Simulation summary

Crystal & System & Functional & Remark & Quadrupole coupling C_Q of ¹¹⁵In [MHz] \\
\hline
reduced-density amorphous InGaZnO4 (ρ = 5.24 g cm⁻³) & In atom (bonded to 6 O; to 5 O without the defect; 3.34 Å from the defect) at an O vacancy (charge +2; the missing O was bonded to 2 In and 2 Zn; nearest metals Zn at 2.3 Å, In at 2.5 Å, Zn at 3.1 Å, Ga at 3.3 Å and In at 3.3 Å) & HSE06 on r²SCAN geometries & such values missed their lab check, which had only other elements; a learned potential made the glass & 327 \\